Computed values

Q: What does LAK on r²SCAN geometries give for an O atom (bonded to 1 In and 2 Ga; 3.31 Å from the defect) at an O vacancy holding one H (charge -1; as H on metal; the missing O was bonded to 3 In and 1 Ga; nearest metals Ga at 2.0 Å, Ga at 2.2 Å, In at 2.3 Å, In at 2.3 Å and In at 2.9 Å) in amorphous InGaZnO<sub>4</sub> (a-InGaZnO<sub>4</sub>) (remark: such values missed their lab check; a learned potential made the glass; metals trap two of the electrons, and in HSE06 such forms are almost never as stable as charge +1; includes a lasting rearrangement of the glass)?
A: The C_Q(¹⁷O) is -4.11 MHz.

Task: estimate the r²SCAN+rVV10 result for H<sub>2</sub>O adsorbed on the α-cristobalite SiO<sub>2</sub> (101) surface (4.9 single silanols nm⁻²) (undissociated, 0.61 molecules/nm²) (remark: this method missed its lab check).
Answer: adsorption energy, defined as E(adsorbate/surface) − E(surface) − E(free adsorbate) -0.74 eV